DFT results

MACE-MPA-0 (machine-learned potential) run on tetragonal Ga1 Mn2 Ru1 (#123) (remark: doubtful: it relaxed to a cell whose proportions differ from the given one's by over 8%) finished: volume = 13.7 Å³/atom
PBEsol run on cubic iron thiochromite (FeCr2S4) (#227), +1% uniaxial strain along [001], other dimensions held finished: net moment = 0.29 μB/atom; vs experiment: unstrained FeCr2S4 (spinel, Fd-3m): saturation moment per atom 0.227 μB
SCAN+rVV10 run on orthorhombic xenon (Xe) (#69) finished: volume = 64.6 Å³/atom
PBEsol run on Ru3Ir4 (I4/mmm), on the lattice of Ni3Ir4 finished: density of states within about 0.2 eV of the Fermi level = 0.852 states/eV per atom
r2SCAN run on rhombohedral Fe2 O6 Pb1 Zr1 (#155), on the lattice of PbAl2ZrO6 finished: net moment = 0.95 μB/atom
PBEsol run on Pt2Co5Ni3 (P3m1), at 10 GPa finished: net moment = 1.10 μB/atom
MGGAC run on trigonal Hg1 Mg5 S4 Se2 (#156), -1.5% biaxial strain in the (11-20) plane finished: onset of strong absorption (10 per μm) = 4.278 eV, reflectance at 589 nm = 13.82 %, refractive index at 589 nm = 2.183, extinction coefficient at 589 nm = 0.001, refractive index at 193 nm = 2.891, extinction coefficient at 193 nm = 0.826
PBEsol run on orthorhombic Hg3 La2 Pt3 (#38), -1.6% biaxial strain in the (001) plane finished: density of states within about 0.2 eV of the Fermi level = 0.521 states/eV per atom, energy relative to the unstrained cell = 4.296 meV/atom, mean in-plane stress, positive in tension = -2.016 GPa
SevenNet-l3i5 (machine-learned potential) run on tetragonal Ge1 Si5 W3 (#107) finished: elastic constant C44 = 112.5 GPa, Poisson's ratio (Hill average) = 0.309
r²SCAN+D3(BJ) run on SiBiSe3 (R-3) finished: energy of formation = -0.48 eV/atom
r2SCAN run on cubic Al1 Cr4 Mo1 (#216), +1.5% uniaxial strain along [110], other dimensions held finished: density of states within about 0.2 eV of the Fermi level = 0.555 states/eV per atom, energy relative to the unstrained cell = 3.415 meV/atom, uniaxial stress, positive in tension = 5.538 GPa
PBEsol+DMFT run on monoclinic Cr2 O8 Ti3 (#12), on the lattice of Cu2Ti3O8 finished: calculated band gap = 1.98 eV